Simulation summary

| Compound | System | Theory | Remark | ¹⁷O QCC (C_Q) [MHz] | EFG tensor asymmetry |
|---|---|---|---|---|---|
| InGaZnO4 (amorphous, low density, 4.75 g/cm³) | O atom (bonded to 2 In and 2 Zn; 3.33 Å from the defect) at an O vacancy holding one H (charge -1; as H on metal; the missing O was bonded to 2 In and 1 Ga; nearest metals Ga at 1.9 Å, In at 2.0 Å, In at 2.2 Å, Zn at 3.3 Å and Zn at 3.4 Å) | DFT (r2SCAN) | such values missed their lab check; a learned potential made the glass; the structure isn't a minimum in HSE06; metals trap two of the electrons, and in HSE06 such forms are almost never as stable as charge +1 | 4.18 | 0.35 |